Simulation summary

AgCuGaInSe₂Te₂ in C2, temperature: 300 by Boltzmann equation in PET-MAD, on a structure that the potential relaxed and DFT didn't -> coherence (tunnelling) conductivity normalised to total κL at 300 K (BTE, MLIP force constants) 3.17 %, relative contribution of four-phonon processes to the scattering of heat-carrying modes at 300 K, from the Boltzmann transport equation with a machine-learned potential 16.8 %, phonon mean free path at 50% cumulative lattice thermal conductivity at 300 K (BTE, machine-learning potential) 93.1 nm, MLIP lattice thermal conductivity in the a direction at 300 K from the phonon BTE 2.45 W/m-K, MLIP-BTE κl ∥ b at 300 K 2.29 W/m-K, lattice thermal conductivity along the c axis at 300 K (BTE, MLIP) 2.61 W/m-K
Ti8C7 in Fm-3m by r2SCAN -> heat of formation -0.96 eV per atom
ilmenite-type zinc metasilicate in R3̄ by HSE06 -> calculated energy band gap 5.94 eV
Ag₂AuRhS₄ in Pbam, (110) face by r2SCAN -> γ_surf 0.54 J m⁻²
Pb3BiAuS5 in Cm by HSE06 -> calculated lowest direct bandgap 1.44 eV
Al₆BeCa₃O₁₃ in R3m by r2SCAN -> shear modulus of elasticity 35 GPa, Young's modulus E 95 GPa
BiRh₆Sn₅ in P2₁/m, (021) face by r2SCAN -> E_vac − EF 4.40 eV
Al₃La₂NO₆ in P4̄2₁m by r2SCAN -> calculated energy band gap 4.25 eV
S₂TaTl₃ in P6̄m2 by r2SCAN+rVV10 -> V/N 24.0 Å3/atom
Ta10Co10AlGe9 in P-4 by r2SCAN -> heat of formation -0.43 eV per atom
AlMo₂Tc₃W in P4₂/mmc by r2SCAN -> bulk modulus 273 GPa
rock-salt manganese mononitride by r2SCAN, harmonic -> lowest zone-centre optical mode frequency calculated with r2SCAN (negative if imaginary) 431 cm⁻¹, frequency of the top phonon branch at Γ at the r2SCAN level, ignoring LO-TO splitting 437 cm⁻¹, lowest phonon frequency at cell-doubling wave vectors from r2SCAN (negative values denote imaginary modes) 162 cm⁻¹, r²SCAN minimum phonon frequency (negative if imaginary, otherwise set to 0) 0 cm⁻¹, max. phonon freq. (r2SCAN) 552 cm⁻¹, ⟨ωph⟩ (r2SCAN) 321 cm⁻¹